DFT results

Crystal; Symmetry; Case; Theory; Remark; Result
ordered Sn0.5Ge0.25Si0.25S2; Cmm2, orthorhombic; -; revPBE; -; electronic density of states near the Fermi level (within about 0.4 eV) 0.186 states/eV per atom
VSnSe4; P-3m1, trigonal; -; DFT (LDA); -; "electronic density of states near the Fermi level (within about 0.2 eV) 0.465 states/eV per atom; spin polarisation in the vicinity of the Fermi level 60.85 %; largest on-site spin moment 1.179 Bohr magnetons"
ordered Ba1.5Sr0.5OCl2; Cm, monoclinic; -; DFT-PBE; doubtful; electron effective mass 0.43 m_e
orthorhombic calcium titanium trioxide; Pnma, orthorhombic; (001)-plane biaxial strain: +2%, cell clamped out of plane; DFT-r2SCAN; -; "average nearest-neighbor distance ⟨dNN⟩ 2.059 Å; minimum first-shell coordination distance d_min of Ti 1.975 Å; distance from titanium to the furthest atom in its first coordination sphere 1.989 Å"